Computed values

* gallium monochloride (C2/m), 2D slab, layer count 4: rVV10 cleavage energy E_cl 0.29 J m-2
* Np₂Pd₂In intermetallic (P4/mbm), (100) face, 7.5-Å-thick slab: PBEsol (remark: not the ground state) net magnetic moment μ 1.68 Bohr magnetons per atom
* Sr2Zn6Ga3 (P-62m), (10-10) surface, 20.0 Å film: PBEsol density of states within about 0.2 eV of the Fermi energy 0.405 states/eV per atom
* TiPt₈ intermetallic (I4/mmm), (100) face, 8.3-Å-thick slab: r²SCAN WF 5.32 eV
* YMn3Al4O12 (Im-3): r²SCAN (remark: not the ground state) reciprocal of the direction-averaged inverse hole effective mass 3.219 m_0, modulus of rigidity (Hill average) 148.1 GPa, VRH Young's modulus 366.3 GPa, elastic constant C11 417.3 GPa, elastic constant C12 139.6 GPa, elastic constant C44 154.6 GPa
* Ta₆Ga₅ intermetallic (P6₃/mmc): TM density of states within about 0.4 eV of the Fermi energy 0.429 states/eV per atom
* CuO2Br, (11-20) film, about 9 Å thick (on the ordered crystal's own axes), with Co for the outermost Cu: HSE06 net magnetic moment μ 0.34 Bohr magnetons per atom
* V₃Mn₂Al₂ intermetallic (R3̄m), (101̄1) face, 3.5-Å-thick slab: PBEsol mean nearest-neighbor separation 2.458 Å, film thickness (nucleus to nucleus) 2.627 Å, minimum interatomic distance 2.278 Å